First-principles data

Q: What does PBE give for a neutral Al-on-Ga antisite (site 2 of 5) in Ga5AlPAs5 (Pm) (24-atom cell)?
A: The mean outward relaxation of the nearest neighbours around the defect is -0.007 Å and the displacement d$_{max}$ of the most displaced host atom is 0.008 Å.

Task: estimate the PBE result for the (0 0 1) beta-TaNO surface (10.3 Å thin film).
Answer: electron affinity (EA) 5.06 eV